At the r2SCAN meta-GGA level, CaIn2Te4 in No. 125 shows a magnetic moment per atom of 0.00 Bohr magnetons per atom.
At the r²SCAN+rVV10 level, Bi2SnO4 in No. 135 shows a magnetic moment per atom of 0.00 Bohr magnetons per atom.
According to r²SCAN+U, Ni3TiO5 in No. 12 has an E_f of -1.85 eV atom⁻¹.
At the r2SCAN meta-GGA level, LaMnNi2 in P63/mmc shows a volume per atom of 18.5 A^3/atom.
At the HSE06 hybrid DFT level, MnS in P4/nmm shows a magnetic moment per atom of 0.00 Bohr magnetons per atom.
According to HSE06 hybrid DFT, Li4Mn8Fe3AlO16 in No. 115 has a mass density of 3.97 g/cc and a signed distance to the hull of all other phases (positive above) of 18 meV atom⁻¹.
According to r²SCAN+rVV10, MgAlPO in No. 44 has an E_f of -1.75 eV atom⁻¹.
At the r²SCAN+U level, CrTiSiO5 in No. 15 shows a highest magnetic moment on any atom of 2.39 Bohr magnetons, a magnetisation μ0M of 0.00 T and an energy of the lowest non-ferromagnetic order relative to the ferromagnetic state of -111.5 meV per magnetic atom.
At the r²SCAN+rVV10 level, Mn5PtAs2 in No. 25 shows a volume per atom of 15.3 A^3/atom.
According to a fit to the RPA's screening (on r²SCAN's bands), magnesium selenide (MgSe) in No. 215 has a range-separation parameter of 1.12 Å⁻¹.
According to r2SCAN meta-GGA, BaSrZrO4 in No. 12 has a volume per atom of 16.1 A^3/atom.
According to r²SCAN+rVV10, Rb2PaHfTe6 in No. 225 has an E_f of -0.99 eV atom⁻¹.
According to r2SCAN meta-GGA, Cs3SiTe3(001) surface in No. 12 has a surface energy γ of 0.23 J/m^2.
According to HSE06 fit to orders, Cu3V2O8 in R-3m (transition: Néel) has a paramagnetic Curie temperature θp by energy-mapping analysis with HSE06 of -28 K.
At the r2SCAN meta-GGA level, LiFeRh4Al6 in No. 164 shows a compression modulus of 167 GPa.
At the PBEsol+DMFT at 600 K with a fixed double counting level, TiMn2 in P63/mmc shows a percentage of magnetic-ion-derived states at the poorer edge of the DMFT gap Eg, reported as 0 if Eg is zero or set by a wide band of 0.00 %.